Calculated properties

[LDA] In5GaAsPSb4 (Cm), +1% uniaxial strain along [100], other dimensions held: energy relative to the unstrained cell = 0.735 meV/atom, uniaxial stress, positive in tension = 0.780 GPa
[PET-OMAD-S (machine-learned potential)] CuAu-ordered Ga0.5Al0.5N, +1.12% shear strain between [100] and [001]: energy relative to the unstrained cell = 0.632 meV/atom, shear stress = 1.666 GPa
[GFN1-xTB (tight binding)] rhombohedral Bi2Te3, +3% uniaxial strain along [11-20]: energy relative to the unstrained cell = 2.374 meV/atom, uniaxial stress, positive in tension = 0.862 GPa
[PBEsol] ordered InP0.75As0.25 (P3m1), +2.4% uniaxial strain along [0001], other dimensions held: energy relative to the unstrained cell = 5.644 meV/atom, uniaxial stress, positive in tension = 2.842 GPa
[GFN1-xTB (tight binding)] In2Al2NP3 (Amm2), -3% biaxial strain in the (001) plane: energy relative to the unstrained cell = 10.08 meV/atom, mean in-plane stress, positive in tension = -2.548 GPa
[MACE-MPA-0 (machine-learned potential)] InTe (Fm-3m), +1.2% biaxial strain in the (111) plane: energy relative to the unstrained cell = 1.285 meV/atom, mean in-plane stress, positive in tension = 0.544 GPa
[HISS] Hg2SeTe (R3m), +1.5% biaxial strain in the (11-20) plane: energy relative to the unstrained cell = 3.620 meV/atom, mean in-plane stress, positive in tension = 1.258 GPa
[r2SCAN] Sr2GeO4 (I4/mmm), +1.5% biaxial strain in the (001) plane: energy relative to the unstrained cell = 3.875 meV/atom, mean in-plane stress, positive in tension = 3.339 GPa
[r2SCAN] cubic InN, -4.5% biaxial strain in the (110) plane: energy relative to the unstrained cell = 48.84 meV/atom, mean in-plane stress, positive in tension = -11.00 GPa
[MACE-MPA-0+D3(BJ) (machine-learned potential)] InAl2B2N5 (Imm2), +1.5% uniaxial strain along [001]: energy relative to the unstrained cell = 1.936 meV/atom, uniaxial stress, positive in tension = 4.609 GPa
[PET-OMat-S (machine-learned potential)] wurtzite BeSe, +1.5% shear strain between [1-100] and [11-20]: energy relative to the unstrained cell = 0.661 meV/atom, shear stress = 0.819 GPa
[MACE-MPA-0 (machine-learned potential)] SrCu3O4 (Cmmm), -1.5% uniaxial strain along [010], other dimensions held: energy relative to the unstrained cell = 2.646 meV/atom, uniaxial stress, positive in tension = -4.143 GPa